- AlGaO3 (Pna2_1): PBEsol net spin moment 0.0 Bohr magnetons per atom